WC predicts that a neutral H interstitial defect in body-centered cubic Rb (relative to the pure elements, supercell of 32 atoms) (remark: doubtful: it includes the strain energy of another functional's geometry) has a defect formation energy of -0.2 eV.
PET-MAD-S 1.6 (machine-learned potential) predicts that Sn4TeSe3 [Pm-3m] has a G_VRH of 23.86 GPa, an E_VRH of 60.95 GPa, a νH of 0.277, a vL (polycrystal) of 3.576 km s⁻¹, a transverse sound velocity vt of the polycrystalline aggregate of 1.986 km s⁻¹ and a θD^el of 214.8 K.
PBE+D3 predicts that the monoclinic NaOH(010) surface [P21/m] (thickness t = 15.2 Å) has a calculated Eg^dir of 2.953 eV.
DFT (PBEsol) predicts that maldonite (Au2Bi) (remark: doubtful) has a density of states within about 0.4 eV of the Fermi energy of 0.216 states/eV per atom.